First-principles data

We ran RPBE//r²SCAN+rVV10 on the removal of one surface atom as Cu(g) on Cu(110) surface carrying 5.6 adsorbed fluorine atoms per nm², with no termination before adsorption (in-plane supercell area: 0.72 nm2) (remark: not checked against measurements; an upper bound) and found that its lowest removal energy found among the sites, with any ligands supplied by the surface is 3.43 eV.

We ran RPBE//r²SCAN+rVV10 on the removal of one surface atom as SiF(g) on Si(111), with one Cl on each top Si atom, after replacing 2.6 Cl per nm² by F (1.15 nm² cell) (remark: not checked against measurements; an upper bound) and found that its lowest removal energy found among the sites, with any ligands supplied by the surface is 5.04 eV.